{"formula": "Mg4In7Al", "sg": "P-3m1", "xc": "r2SCAN meta-GGA", "nearest neighbours (In–Al) [Å]": 2.93, "nearest neighbours (Mg–In) [Å]": 3.05}
{"formula": "AgZnCrF₆", "sg": "P3̄1c", "xc": "r²SCAN+U", "net moment [μB/atom]": 0.33}
{"formula": "CsTl₃Cl₆", "sg": "P2₁/c", "xc": "r²SCAN+rVV10", "energy of formation [eV/atom]": -1.35}
{"formula": "Nb₄InGeC₂", "sg": "P6̄m2", "xc": "r2SCAN meta-GGA", "mean Bader charge (Nb) [e]": 1.30, "mean Bader charge (In) [e]": -0.55, "mean Bader charge (Ge) [e]": -0.91, "mean Bader charge (C) [e]": -1.88}
{"formula": "Cs₃CeY₃Se₈", "sg": "R3̄m", "xc": "r²SCAN+rVV10", "distance to the next valence band [eV]": 0.00}
{"formula": "RbNa₂MnCl₆", "sg": "P1", "xc": "r²SCAN+U+rVV10", "mean electron mass [m_e]": 12.00}
{"formula": "Ag₂CuPt₂O₆", "sg": "C2/m", "xc": "r2SCAN meta-GGA", "hole mass (at 16° from the normal to the bc plane) [m_e]": 3.1, "hole mass (along b) [m_e]": 4.1, "hole mass (at 16° from c) [m_e]": 18}
{"formula": "MnCrWO₆", "sg": "P1̄", "xc": "r²SCAN+U", "mean Bader charge (Mn) [e]": 1.91, "mean Bader charge (Cr) [e]": 1.89, "mean Bader charge (W) [e]": 3.18, "mean Bader charge (O) [e]": -1.16}
{"formula": "Y₃Au₂In", "sg": "P4/mmm", "xc": "r2SCAN meta-GGA", "mean Bader basin volume (Y) [Å³]": 16.4, "mean Bader basin volume (Au) [Å³]": 31.2, "mean Bader basin volume (In) [Å³]": 33.6}
{"formula": "ScFeCo2C", "sg": "P4/mmm", "xc": "r²SCAN with spin–orbit coupling", "orbital moments (spins along a, Co) [μB]": 0.037, "orbital moments (spins along a, C) [μB]": -0.001}
{"formula": "Ti₃Ni₃Pt₂", "sg": "Pmmm", "xc": "r2SCAN meta-GGA", "nearest neighbours (Ti–Ni) [Å]": 2.58, "nearest neighbours (Ni–Pt) [Å]": 2.63}
{"formula": "Nb3Mn8Ir", "sg": "P3m1", "xc": "r2SCAN meta-GGA", "elastic constant (C11) [GPa]": 222, "elastic constant (C12) [GPa]": 27.1, "elastic constant (C13) [GPa]": 54.9, "elastic constant (C33) [GPa]": 271, "elastic constant (C44) [GPa]": 81.6, "elastic constant (C14) [GPa]": 0.9}